Calculations on Mn2V3O8 [Pca2_1] with r2SCAN+U yield a shear modulus of 47 GPa and a Young's modulus E of 128 GPa.

With r2SCAN+U, we obtain for NiTiTeO6 [P312] (temperature: 300) (remark: without scattering by spins) a r2SCAN+U Boltzmann-transport lattice thermal conductivity κl along the highest-κ direction at 300 K of 7.88 W/(m K), a directionally averaged isotopically pure lattice thermal conductivity κ_lat at 300 K from the Boltzmann transport equation with r²SCAN+U of 7.68 W/(m K), a BTE-calculated LTC along the a axis at 300 K using r2SCAN+U of 7.88 W/(m K), a κ_lat,b (300 K, BTE, r²SCAN+U) of 7.88 W/(m K) and a lattice thermal conductivity along the c axis at 300 K (BTE, r2SCAN+U) of 6.94 W/(m K).

Calculations on Mg2Ga2SeS4 [P-3m1] with vdW-DF3-opt2 yield a net magnetization of 0.00 μB/atom.

Calculations on NbTe3 [Cmcm] with r2SCAN, from the Fermi surface yield a mean plasma energy ħω_p of 3.13 eV.

Calculations on Cu2ZnGeSeS3 [Cm] with r2SCAN yield a cell volume per atom of 19.3 A^3/atom.

With Meep, on r2SCAN+U with the gap of HSE06, we obtain for alpha-MnMoO4 [C2/m] (gap: HSE06, wavelength: 365, period: 100, width: 30, height: 150) a WGP ER (λ = 365 nm) of 0.2 dB and a TM transmittance of the wire-grid polarizer at 365 nm of 96 %.

With r2SCAN, we obtain for Ti2Pt3 [Cmcm] a formation energy of -1.01 eV atom⁻¹.

With r2SCAN's bands fitted to HSE06's (with spin-orbit coupling), we obtain for Cu2MgSnTe4 [I-42m] a HSE06+SOC band gap of the bands used of 0.73 eV.

Calculations on La3Ta2N6 [I4/mmm] with r2SCAN, harmonic yield a lowest zone-center optical phonon frequency from r2SCAN (imaginary modes shown as negative) of 74 1/cm, a highest Γ-point phonon frequency without LO-TO splitting (r2SCAN) of 712 1/cm, a minimum r2SCAN phonon frequency at cell-doubling zone-boundary points (negative if imaginary) of 46 1/cm, a r2SCAN most negative phonon frequency (0 if no imaginary modes) of 0 1/cm, a maximum phonon wavenumber at the r2SCAN level of 889 1/cm and an average phonon frequency (r2SCAN) of 303 1/cm.

With r2SCAN+U, we obtain for BaCu2V2O8 [I-42d] an incompressibility of 67 GPa.

Calculations on HfV2O6 [P4_2/mnm] with r2SCAN+U yield a D_calc of 6.49 g/cm3 and an E_hull (compound itself excluded from the hull) of 51 meV atom⁻¹.

Calculations on Ag2ZnSiTeSe3 [Cm] with r2SCAN yield a cell volume per atom of 25.5 A^3/atom.

With Boltzmann equation in r2SCAN+rVV10, with In's mass set to 69.7, we obtain for InTe [P63/mmc] (temperature: 300, mass of: In, mass: 69.7) an orientation-averaged phonon thermal conductivity at 300 K from the Boltzmann transport equation using r²SCAN and a modified mass for one element of 6.34 W/(m K), a maximum directional κL at 300 K from the r2SCAN phonon Boltzmann transport equation with one element's mass modified of 8.83 W/(m K), a lattice thermal conductivity along the least conductive direction at 300 K (BTE, r2SCAN, one element's atomic mass modified) of 1.37 W/(m K), a ratio of κph along the most conductive direction to that along the least conductive at 300 K with one element assigned a different mass (Boltzmann transport, r²SCAN meta-GGA) of 6.43, a κ_lat (avg., isotopically pure, 300 K, r2SCAN-BTE, mass of one element modified) of 6.49 W/(m K) and a r²SCAN BTE mode-averaged phonon linewidth normalized by frequency at 300 K with mass substitution on one element of 0.85 %.

Calculations on MgGa10O16 [R3m] with r2SCAN yield a shear modulus of 80 GPa and a Young's modulus E of 211 GPa.

Calculations on NiMn2Te4 [Fd-3m] with r2SCAN yield a highest magnetic moment on any atom of 3.92 Bohr magnetons, a saturation magnetisation μ_0M_s of 0.42 T, a magnitude of the spin polarization at the Fermi level of 77 % and an energy by which FM order is favored over the best competing order of 56 meV per magnetic atom.

Calculations on CaLaGa3S7 [Cmm2] with HSE06 yield a theoretical electronic band gap of 3.38 eV.

With r2SCANh, we obtain for Sn2Sb2Te4S [P-3m1] a theoretical minimum direct band gap of 0.64 eV, a D_calc of 6.02 g/cm3 and an E_hull (compound itself excluded from the hull) of 36 meV atom⁻¹.

Calculations on Hg5Pb [Pmmn] with r2SCAN+rVV10 yield a D_calc of 13.27 g/cm3, an E_coh per atom of 1.13 eV atom⁻¹ and a density of states at the Fermi level of 0.33 per eV per atom.

With G₀W₀@r2SCAN (with r2SCAN's spin-orbit coupling added), we obtain for CdAsP [C2] a theoretical lowest direct G₀W₀ quasiparticle gap including SOC of 1.83 eV and a smallest vertical gap minus band gap by single-shot GW including spin-orbit effects of 0.58 eV.

With r2SCAN+rVV10, we obtain for orthorhombic NiGe [Pnma] a formation energy of -0.28 eV atom⁻¹.

With r2SCAN+rVV10, we obtain for SmTmO3 [Pnma] a formation energy of -3.89 eV atom⁻¹.

With HSE06, on the structure from r2SCAN+D4, of the electrons alone, at long wavelengths, we obtain for SiS [Pnma] a Δn (HSE06) of 0.667 and a refractive index from the HSE06 hybrid functional of 3.566.

With time-dependent r2SCAN, we obtain for Hf3SnC [Cmcm] an energy of the dominant peak in the electron energy-loss spectrum from time-dependent DFT of 18.1 eV.

Calculations on ZrMoN [P-62m] with r2SCAN yield a cell volume per atom of 13.0 A^3/atom.